wurtzite ZnO (P63mc), P on O's site, neutral, 1 unpaired electron, averaged over directions by r²SCAN + T-matrix and Boltzmann transport (remark: this method missed its lab check; leaves out scattering by the defect's spin or reorientation; the change in the bonds probably reaches beyond the atoms calculated) => number density of defects degrading the 300 K lattice thermal conductivity by 10% 1.1e+19 per cm³, number density of defects degrading the 300 K lattice thermal conductivity by 50% 1.7e+20 per cm³
gas-phase dissociation nOctSH → CH3CH2CH2CH2CH2CH2CH2CHSH + H, parent molecule: 1-octanethiol by CCSD(T)//ωB97X-D3(BJ) (remark: not checked against measurements) => 0 K bond dissociation energy 3.97 eV
β-Ga2O3 (space group C2/m) doped with 3.2×10²¹ cm⁻³ Lu (8.33% substitution on the Ga sublattice), periodically repeated neutral dopants, site with 6 O neighbors, r2SCAN lattice constants of the pristine host, no SOC by LAK on r²SCAN geometries (remark: not checked against measurements) => host-band free-carrier count per dopant 0.00
thermal Ru ALD on Ru(0001) using (ethylbenzene)(1,3-butadiene)Ru(0) and O3, doses: 10 Pa for 2 s then 100 Pa for 10 s, with 5 s purges, PhEt: ethylbenzene by a mean-field microkinetic model on RPBE//rev-vdW-DF2 (worse than guessing on published processes) (remark: this model missed its lab check; the precursor already loosens a ligand as it lands; the model has no sink for the precursor's carbon, so any that stays limits growth; no growth of Ru, with solid RuO2 favoured; that may be false, as this functional puts deposition too far uphill) => net GPC (Ru, 100 °C) 0.00 atoms/nm²